Computed values

## hexagonal WTiSe<sub>4</sub> in P-6m2, hexagonal, neutral Se vacancy defect (next to 3 Ti), 24-atom simulation cell
DFT (PBE) results
average DOS within approximately ±0.4 eV of the Fermi level: 0.288 states/eV per atom

## tetragonal barium tungstate in I4<sub>1</sub>/amd, tetragonal
DFT (PBEsol) results
V/N: 19.0 A^3/atom

## rhombohedral Sc<sub>3</sub>InN<sub>4</sub> (11-20) in R-3m, rhombohedral, slab thickness = 4.9 Å
DFT (PBE) results
calculated VBM–CBM gap: 0.00 eV

## LiGaS2 in R3m, (11-20) surface, 7.2 Å film
DFT (PBE) results
E<sub>vac</sub> − E<sub>VBM</sub>: 6.42 eV